Si, N–In defect pair (N(Si)–In(Si)), charge 0, C3v symmetry, atom: the defect's N, with 3 Si and 1 In as neighbours by DFT-r2SCAN → on-site force constant (stiffest axis, with all other atoms held) 13.5 eV/Å², on-site force constant (middle axis, with all other atoms held) 13.3 eV/Å², on-site force constant (softest axis, with all other atoms held) 7.17 eV/Å²
alpha-Al2O3, C–C defect pair (C(Al)–C(Al)), charge +2, Ci symmetry, atom: the other of the defect's two C, with 3 O as neighbours by DFT-r2SCAN → on-site force constant (stiffest axis, with all other atoms held) 74.2 eV/Å², on-site force constant (middle axis, with all other atoms held) 60.7 eV/Å², on-site force constant (softest axis, with all other atoms held) 23.7 eV/Å²
InGaZnO4 (P2/m), N–N defect pair (N(O)–N(O)), Ga and Zn ordered in rows, charge -1, C1 symmetry, atom: the defect's N with the longer distance to its nearest Ga, with 2 Ga and 2 Zn as neighbours by DFT-r2SCAN → on-site force constant (stiffest axis, with all other atoms held) 21.7 eV/Å², on-site force constant (middle axis, with all other atoms held) 16.5 eV/Å², on-site force constant (softest axis, with all other atoms held) 6.74 eV/Å²
α-quartz SiO2 (P3_221), O–As defect pair (O(i)–As(Si)), charge +1, C1 symmetry, atom: the defect's O, with 1 O and 1 As as neighbours by DFT-r2SCAN → on-site force constant (stiffest axis, with all other atoms held) 33.8 eV/Å², on-site force constant (middle axis, with all other atoms held) 23.4 eV/Å², on-site force constant (softest axis, with all other atoms held) 3.66 eV/Å²
monoclinic HfO2 (P21/c), F on O's site next to interstitial H, charge -2, at a 4-fold site of O, C1 symmetry, atom: the defect's F, with 3 Hf, 1 H and 5 O as neighbours by DFT-r2SCAN → on-site force constant (stiffest axis, with all other atoms held) 16.6 eV/Å², on-site force constant (middle axis, with all other atoms held) 8.62 eV/Å², on-site force constant (softest axis, with all other atoms held) 5.11 eV/Å²
4H-SiC, H–vacancy defect pair (H(i)–V(C)), 4H polytype, charge 0, Cs symmetry, atom: the defect's H, with 2 Si as neighbours by DFT-r2SCAN → on-site force constant (stiffest axis, with all other atoms held) 6.96 eV/Å², on-site force constant (middle axis, with all other atoms held) 3.38 eV/Å², on-site force constant (softest axis, with all other atoms held) 2.96 eV/Å², harmonic zero-point energy with H less that with D 57 meV
β-Si3N4 (P6_3/m), O–B defect pair (O(N)–B(Si)), charge 0, Cs symmetry, atom: the defect's B, with 3 N as neighbours by DFT-r2SCAN → on-site force constant (stiffest axis, with all other atoms held) 37.2 eV/Å², on-site force constant (middle axis, with all other atoms held) 33.2 eV/Å², on-site force constant (softest axis, with all other atoms held) 13.1 eV/Å²